First-principles data

| compound | system | theory | remark | titanium 2p3/2 electron binding energy below the Fermi level after calibration against a single experimental peak [eV] |
|---|---|---|---|---|
| bare (100) face of TiN | surface Ti atom (bonded to 5 N, and to O of the adsorbate; 0.1 Å below the adsorbate-free surface's top heavy atom; one of 2 alike) beside intact adsorbed hexafluoroacetylacetone (enol), coverage 0.86 per nm² | RPBE ΔSCF on r2SCAN+rVV10 geometries | its lab check passed, but had no case like this; its calibration, in a metal, may not carry over; at best metastable, as a reacted form is lower | 454.98 |
| clean C54 TiSi2(001) surface | surface Ti atom (bonded to 8 Si, and to Br of the adsorbate; level with the adsorbate-free surface's top heavy atom) beside intact adsorbed HBr, coverage 0.64 per nm² | PBEsol ΔSCF on r2SCAN+rVV10 geometries | its lab check passed, but had no case like this; the thin slab distorts; the surface is metastable, as it has a lower form; its calibration, in a metal, may not carry over; at best metastable, as a reacted form is lower | 453.84 |